First-principles data

Task: estimate the r2SCAN+rVV10 result for a vacuum-separated ZrO₂ (001) slab containing 6 cation planes and constructed from the non-centrosymmetric orthorhombic structure (space group Pca2_1) (polar axis c, 1×2 cell, with 2 × (OH⁻ added on the positive face and H⁺ added on the negative face), doped with 1 Al for Zr and 1 interstitial H per 53 Å² cell, dopants in the middle layers) (remark: not checked against measurements).
Answer: mean effective coordination number of Al 5.8, mean bond length of Al 1.934 Å, mean Bader charge of Al 2.52 e, shortest distance from Al to H 2.26 Å and mean change in the bond vectors far from the dopants 0.03 Å